Si(OEt)4 adsorbed on fluorinated rutile TiO2(110), with 5.2 terminal F and 5.2 bridging F per nm², coverage 0.87 per nm², intact / r²SCAN+rVV10 (remark: the surface is metastable, as it has a lower form; a bond of the surface opens) / net Bader charge of the adsorbate: 0.26 e / vacuum-level change caused by the adsorbate: -2.34 eV
ZrCl4 adsorbed on bare β-Si3N4(10-10), coverage 0.76 per nm², intact / r²SCAN+rVV10 (remark: the gap nearly closes, so it's sensitive to the cell and method; at best metastable, as a reacted form is lower in r2SCAN+rVV10) / net Bader charge of the adsorbate: 0.04 e / vacuum-level change caused by the adsorbate: -0.96 eV
CH3O on Cp-precovered Rh(111) (1.9 Cp/nm²), 1.57 nm² cell / rev-vdW-DF2 / net Bader charge of the adsorbate: -0.46 e / ΔΦ_ads: -0.19 eV / highest unscaled harmonic adsorbate frequency ω_max: 2974 cm-1
Ir(100) with adsorbed IrO(CH2CHCHCH2) / rev-vdW-DF2 (remark: some starts fell apart, so it may be short-lived) / net Bader charge of the adsorbate: -0.51 e / work function change upon adsorption at one adsorbate per 1.19 nm²: -0.74 eV / highest unscaled harmonic adsorbate frequency ω_max: 3015 cm-1
atomic H adsorbed on Al-terminated γ-TiAl(110) precovered with 17.5 Al per nm², 1.37 nm² cell / rev-vdW-DF2 / net Bader charge of the adsorbate: -0.81 e / ΔΦ_ads: -0.05 eV / highest unscaled harmonic adsorbate frequency ω_max: 969 cm-1
C2 adsorbed on Al-terminated D023-ZrAl3(110) / rev-vdW-DF2 / net Bader charge of the adsorbate: -2.28 e / work function change upon adsorption at one adsorbate per 1.47 nm²: 0.16 eV / highest unscaled harmonic adsorbate frequency ω_max: 1461 cm-1
adsorbed MoF6 on tetragonal MoSi2(112) (Si termination, 14.5 F/nm² preadsorbed), 1.24 nm² cell / rev-vdW-DF2 (remark: the surface itself rearranges; the layer rearranges into a lower form than its reference; it may split as it lands; the layer has a lower arrangement that the search missed; may include a further rebuilding of the surface) / net Bader charge of the adsorbate: -0.53 e / ΔΦ_ads: -0.15 eV / highest unscaled harmonic adsorbate frequency ω_max: 721 cm-1
atomic Co adsorbed on Al/Co-terminated CoAl(110) precovered with 4.4 AlCl per nm², 0.91 nm² cell / rev-vdW-DF2 / net Bader charge of the adsorbate: -1.50 e / ΔΦ_ads: -0.36 eV / highest unscaled harmonic adsorbate frequency ω_max: 237 cm-1